DFT results

r2SCAN predicts that Ge-site Pb in zinc blende GeSi (modeled as ordered, uncharged defect) has a displacement of Pb from the lattice site of 0.00 Å.
r2SCAN gives Ga-site Pb in wurtzite gallium nitride (P63mc, no. 186) (charge state +1) a displacement of Pb from the lattice site of 0.01 Å.